Simulation summary

Q: What does r2SCAN meta-GGA give for Si replacing Ga in ordered In0.5Ga0.5S (space group I4/mcm, No. 140) (1 in 8)?
A: The substitution energy is 0.58 eV.

Task: estimate the r2SCAN+D4 result for Au replacing Ga in chalcopyrite AGSe (1 in 8) (remark: doubtful: it includes the strain energy of another functional's geometry).
Answer: substitution energy 2.94 eV

Q: What does rVV10 give for ordered Zr0.25Ti0.75Se2 (space group R-3m, No. 166)?
A: The bulk modulus is 34 GPa.

Task: estimate the sX-LDA result for Ru replacing Pb in galena (lead(II) sulfide) (space group Fm-3m, No. 225) (1 in 16).
Answer: calculated gap between filled and empty levels 0.275 eV

Q: What does DFT-LDA give for Cl substituting for Te in In4BiTe2 (space group I41/amd) (1 in 8)?
A: The substitution energy is -0.95 eV.

Task: estimate the r2SCAN meta-GGA result for P substituting for Se (site 5 of 5) in Mg3Cd3Se5Te (space group P3m1) (1 in 20).
Answer: lattice constant a 4.326 Å, lattice constant c 21.10 Å, mean distance from the doped site to its 4 nearest neighbours 2.512 Å and change in volume per atom -0.304 %

Task: estimate the BEEF-vdW result for Al replacing Ga in AuAg4Ga (space group Amm2, No. 38) (1 in 6) (remark: doubtful: it includes the strain energy of another functional's geometry).
Answer: substitution energy -0.04 eV

Task: estimate the SG4 result for a 2D form of TaPt2SSe5 (space group Cm, No. 8) (2 layers).
Answer: calculated band gap 0.00 eV

Q: What does PET-OMat-S (machine-learned potential) give for a neutral vacancy on the Zr sublattice in a sheet of ZrSHBr (48-atom cell, from the pure elements)?
A: The defect formation energy is 4.51 eV.

Task: estimate the r2SCAN meta-GGA result for Al replacing Ge in ordered Sn0.4Ge0.2Si0.4 (space group C2/m, No. 12) (1 in 6).
Answer: substitution energy 0.36 eV

Task: estimate the BEEF-vdW result for W replacing Mg (3-fold site) in magnesium boron nitride (Mg3BN3) (space group P63/mmc, No. 194) (1 in 24) (remark: doubtful: the moment doesn't fit the electron count, so bands are partly filled on this k-mesh).
Answer: net spin moment of the cell 1 μB and largest spin moment on one atom 0.702 μB

Task: estimate the r2SCAN+D3(BJ) result for Mg replacing Mo in monoclinic zinc molybdate (1 in 4).
Answer: calculated widest gap near the Fermi level 1.666 eV and calculated gap between filled and empty levels 0.000 eV
In the lab, undoped ZnMoO4 (wolframite, P2/c) shows a band gap of 3.22 eV.

Task: estimate the HSE06 hybrid DFT result for Pt8PdAl2 (space group C2/m).
Answer: density of states within about 0.4 eV of the Fermi level 0.504 states/eV per atom

Q: What does HSE06 hybrid DFT give for Fe3PtNi3 (space group I4mm, No. 107)?
A: The net moment is 1.76 μB per atom.

Q: What does GGA-PBEsol give for MnCr2TeO8 (space group Cmmm) (remark: not the ground state)?
A: The volume is 10.1 Å³ per atom.

Task: estimate the mBEEF result for Al3PAs2 (space group I-4m2, No. 119).
Answer: onset of strong absorption (10 per μm) 3.591 eV, reflectance at 589 nm 25.23 %, refractive index at 589 nm 3.019, extinction coefficient at 589 nm 0.000, refractive index at 193 nm 1.577 and extinction coefficient at 193 nm 3.000